According to HSE06, V2CrW3Pt6 [C2/m] (remark: not the ground state; doubtful) has a formation enthalpy of -0.4 eV atom⁻¹. According to PBEsol, CdThF6 [Fm-3m, no. 225] has a formation enthalpy of -3.3 eV atom⁻¹.